the gas-phase silylation Pt(acac)2 + SiH4 → Pt(SiH3)(acac) + Hacac, Hacac: acetylacetone (enol), acac: acetylacetonate; PW6B95-D3(BJ)//ωB97X-D3(BJ) (remark: not checked against measurements; a species has a lower, rearranged form); Δ_rH(298 K) 100.2 kJ mol⁻¹
gas-phase oxidative addition Ru(chd)(CO)2 + SiH2Cl2 → Ru(SiH2Cl)(chd)Cl(CO)2, chd: 1,3-cyclohexadiene; PBE0-D3(BJ)//ωB97X-D3(BJ) (remark: the same calculation in ωB97M-V missed its lab check on transition metals' reaction enthalpies); Δ_rH(298 K) -54.5 kJ mol⁻¹
MoO2Br2 + NH3 → MoO(NH2)(OH)Br2 (addition, gas phase); ωB97M-V//ωB97X-D3(BJ) (remark: not checked against measurements); Δ_rH(298 K) 23.7 kJ mol⁻¹; Δ_rG(100 °C, 1 bar) 76.9 kJ mol⁻¹; Δ_rG(200 °C, 1 bar) 90.9 kJ mol⁻¹; Δ_rG(300 °C, 1 bar) 104.6 kJ mol⁻¹; Δ_rG(400 °C, 1 bar) 118.0 kJ mol⁻¹
gas-phase reaction AlH(CH3)Cl → AlHCl + CH3; CCSD(T)//PBE0-D3(BJ) (remark: not checked against measurements); Δ_rH(298 K) 345.0 kJ mol⁻¹
gas-phase reaction vtms → Si(CH2)(CH3)(CHCH2) + CH4, vtms: vinyltrimethylsilane, SiC5H12; r2SCAN-D4//PBE0-D3(BJ) (remark: not checked against measurements); Δ_rH(298 K) 199.6 kJ mol⁻¹
the gas-phase silylation ScCl3 + SiH4 → Sc(SiH3)Cl2 + HCl; r2SCAN-D4//ωB97X-D3(BJ) (remark: not checked against measurements); Δ_rH(298 K) 226.1 kJ mol⁻¹
gas-phase reaction cod → cyclo[CH2CHCHCH2CHCHCHCH] + H2, cod: 1,5-cyclooctadiene; ωB97M(2)//PBE0-D3(BJ) (remark: not checked against measurements); Δ_rH(298 K) 110.2 kJ mol⁻¹
gas-phase oxidative-addition pathway from Ru(C6H6) + NH3 to RuH(C6H6)(NH2); PBE0-D3(BJ)//ωB97X-D3(BJ) (ωB97X-V for some structures) (remark: the same calculation in ωB97M-V missed its lab check on transition metals' reaction enthalpies); Δ_rH(298 K) -156.1 kJ mol⁻¹
the gas-phase insertion MoO2Br2 + SiF2 → MoO2(SiBrF2)Br; PBE0-D3(BJ)//ωB97X-D3(BJ) (remark: the same calculation in ωB97M-V missed its lab check on transition metals' reaction enthalpies; a species has a lower, rearranged form); Δ_rH(298 K) -107.7 kJ mol⁻¹
the gas-phase reaction CH3CCN(CH3)CH3 → CH3CCNCH3 + CH3; CCSD(T)//PBE0-D3(BJ); Δ_rH(298 K) 275.1 kJ mol⁻¹
gas-phase reaction Ta(OMe)5 + H2 → TaH(OMe)4 + MeOH; r2SCAN-D4//PBE0-D3(BJ) (remark: not checked against measurements); ΔH_rxn at 298 K 126.5 kJ mol⁻¹
gas-phase reaction In(hfac) + H2O → In(OH) + Hhfac, hfac: hexafluoroacetylacetonato; ωB97M-V//PBE0-D3(BJ) (remark: not checked against measurements); ΔH_rxn at 298 K 95.3 kJ mol⁻¹; Gibbs free energy of reaction at 298 K and 1 bar 89 kJ mol⁻¹; Gibbs free energy of reaction at 500 K and 1 bar 83 kJ mol⁻¹; Gibbs free energy of reaction at 700 K and 1 bar 77 kJ mol⁻¹
vapor-phase conversion of HfI4 and SiH3 into HfI3 and SiH3I by an abstraction mechanism; PW6B95-D3(BJ)//ωB97X-D3(BJ) (remark: the same calculation in ωB97M-V missed its lab check on transition metals' reaction enthalpies; strong spin-orbit coupling is left out); Δ_rH(298 K) 44.6 kJ mol⁻¹
the gas-phase oxidative addition CuCl + H2O → CuH(OH)Cl; r2SCAN-D4//ωB97X-D3(BJ) (remark: the same calculation in ωB97M-V missed its lab check on transition metals' reaction enthalpies; a species has a lower, rearranged form; a species is a high-lying triplet, not what would really form); Δ_rH(298 K) 144.6 kJ mol⁻¹
gas-phase proton-transfer reaction WCl5 + HCOOH → W(HCOO)Cl4 + HCl; CCSD(T)//ωB97X-D3(BJ) (remark: the same calculation in ωB97M-V missed its lab check on transition metals' reaction enthalpies; strong spin-orbit coupling is left out); Δ_rH(298 K) -32.4 kJ mol⁻¹
the gas-phase ligand exchange Ti(N(CH3)2)4 + BH3 → TiH(N(CH3)2)3 + BH2N(CH3)2; PW6B95-D3(BJ)//ωB97X-D3(BJ) (remark: not checked against measurements); Δ_rH(298 K) -77.5 kJ mol⁻¹
gas-phase proton-transfer reaction SiH2Cl2 + CH3CH(CH3)OH → SiH2ClOCH(CH3)2 + HCl; ωB97M-V//ωB97X-D3(BJ); Δ_rH(298 K) -17.8 kJ mol⁻¹; Δ_rG(100 °C, 1 bar) -8.5 kJ mol⁻¹; Δ_rG(200 °C, 1 bar) -5.4 kJ mol⁻¹; Δ_rG(300 °C, 1 bar) -2.3 kJ mol⁻¹; Δ_rG(400 °C, 1 bar) 0.9 kJ mol⁻¹
gas-phase reaction V(OMe)4 → VH(OMe)3 + HCHO; r2SCAN-D4//PBE0-D3(BJ) (remark: not checked against measurements); ΔH_rxn at 298 K 240.0 kJ mol⁻¹
gas-phase reaction Ru(cymene)(chd) → Ru(cymene) + chd, chd: 1,3-cyclohexadiene, cymene: p-cymene; PBE0-D3(BJ) (remark: not checked against measurements); Δ_rH(298 K) 352.7 kJ mol⁻¹; reaction entropy change, ΔS_r, at 298 K and 1 bar 223 J/(mol K)
gas-phase reaction Al(CH3)2Cl → Al(CH3)2 + Cl; r2SCAN-D4//PBE0-D3(BJ) (remark: not checked against measurements); Δ_rH(298 K) 505.4 kJ mol⁻¹
gas-phase reaction Ba(dmap)2 + H2O → Ba(OH)(dmap) + Hdmap, dmap: 1-dimethylamino-2-propoxo; ωB97M(2)//PBE0-D3(BJ) (remark: not checked against measurements); ΔH_rxn at 298 K 42.1 kJ mol⁻¹
gas-phase reaction GaH2(NEt2) → GaH2(NHEt) + C2H4; PBE0-D3(BJ) (remark: not checked against measurements); ΔH_rxn at 298 K 86.1 kJ mol⁻¹; ΔS(298 K, 1 bar) for the reaction 168 J/(mol K)
gas-phase reaction MoH2(EtCp)2 → Mo(EtCp)2 + H2; r2SCAN-D4//PBE0-D3(BJ) (remark: not checked against measurements); Δ_rH(298 K) 112.8 kJ mol⁻¹
gas-phase reaction GeBr4 + H2S → GeBr3(SH) + HBr; ωB97M(2)//PBE0-D3(BJ) (remark: not checked against measurements); ΔH_rxn at 298 K 24.2 kJ mol⁻¹
gas-phase reaction between TiI4 and SiF2 yielding the insertion product Ti(SiF2I)I3; ωB97M-V//ωB97X-D3(BJ) (remark: this method missed its lab check on transition metals' reaction enthalpies; the bond is only partly broken in the product); Δ_rH(298 K) -45.2 kJ mol⁻¹; Δ_rG(100 °C, 1 bar) 11.6 kJ mol⁻¹; Δ_rG(200 °C, 1 bar) 27.2 kJ mol⁻¹; Δ_rG(300 °C, 1 bar) 42.7 kJ mol⁻¹; Δ_rG(400 °C, 1 bar) 58.1 kJ mol⁻¹
gas-phase reaction Ge(NEt2)4 + H2S → Ge(NEt2)3(SH) + HNEt2; PBE0-D3(BJ) (remark: not checked against measurements); ΔH_rxn at 298 K -49.5 kJ mol⁻¹; ΔS(298 K, 1 bar) for the reaction 46 J/(mol K)
gas-phase oxidative-addition pathway from PtCl2(CO) + H2 to PtH2Cl2(CO); r2SCAN-D4//ωB97X-D3(BJ) (remark: the same calculation in ωB97M-V missed its lab check on transition metals' reaction enthalpies; a species has a lower, rearranged form); Δ_rH(298 K) -5.6 kJ mol⁻¹
bimolecular gas-phase exchange TaCl5 + Zn(C2H5)2 → Ta(C2H5)Cl4 + Zn(C2H5)Cl; PBE0-D3(BJ)//ωB97X-D3(BJ) (remark: not checked against measurements); Δ_rH(298 K) -43.2 kJ mol⁻¹
the gas-phase reaction SiMe(OMe)3 + HF → SiF(OMe)3 + CH4; PBE0-D3(BJ); ΔH_rxn at 298 K -141.5 kJ mol⁻¹; ΔS(298 K, 1 bar) for the reaction -14 J/(mol K)
gas-phase reaction ZnEt2 → ZnHEt + C2H4; ωB97M-V//PBE0-D3(BJ) (remark: not checked against measurements); ΔH_rxn at 298 K 99.5 kJ mol⁻¹; Gibbs free energy of reaction at 298 K and 1 bar 58 kJ mol⁻¹; Gibbs free energy of reaction at 500 K and 1 bar 28 kJ mol⁻¹; Gibbs free energy of reaction at 700 K and 1 bar -3 kJ mol⁻¹
the gas-phase silylation MoH2Cp2 + SiH4 → MoH2(SiH3)Cp + CpH; ωB97M-V//ωB97X-D3(BJ) (remark: not checked against measurements); Δ_rH(298 K) 247.3 kJ mol⁻¹; Δ_rG(100 °C, 1 bar) 220.3 kJ mol⁻¹; Δ_rG(200 °C, 1 bar) 212.9 kJ mol⁻¹; Δ_rG(300 °C, 1 bar) 205.5 kJ mol⁻¹; Δ_rG(400 °C, 1 bar) 198.1 kJ mol⁻¹
homogeneous gas reaction GeCl2 + H → GeCl + HCl (abstraction by H); r2SCAN-D4//ωB97X-D3(BJ); Δ_rH(298 K) -17.3 kJ mol⁻¹